First-principles data

B$_3$O$_9$ScSr$_3$ (space group R-3)
functional: r2SCAN meta-GGA
electron density-of-states effective mass: 16 m₀
N$_c$ at 300 K: 1.6e+21 cm⁻³
energy separation between the two lowest conduction bands: 0.00 eV
hole effective mass m$_h$*: 8.1 m₀
hole DOS effective mass: 15 m₀
valence-band effective DOS at 300 K: 1.5e+21 cm⁻³